Calculated properties

TM predicts that K4Fr2I4BrCl (Cm) has an energy of mixing from FrK2I2Br and FrK2I2Cl in the Cm structure of 0.989 meV/atom.